Simulation summary

| formula | space group | system | theory | relative weight of the Wigner coherence term in κ_lat at room temperature (BTE with an ML interatomic potential) [%] | 4ph share of the total scattering rate of heat-carrying phonons at room temperature (phonon BTE with an ML potential) [%] | MFP below which phonons contribute 50% of κ_lat at room temperature (ML potential, BTE) [nm] | a-axis lattice thermal conductivity at room temperature (BTE, machine-learned potential) [W/(m·K)] | MLIP-BTE κl ∥ b at room temperature [W/(m·K)] | lattice thermal conductivity κL in the c direction at room temperature from the phonon BTE with a machine learning interatomic potential [W/(m·K)] |
|---|---|---|---|---|---|---|---|---|---|
| Cs3Ba2SbBr4 | R-3m | temperature: 300 | Boltzmann equation in PET-MAD, on a structure that the potential relaxed and DFT didn't | 31 | 21 | 3.8 | 0.44 | 0.44 | 0.35 |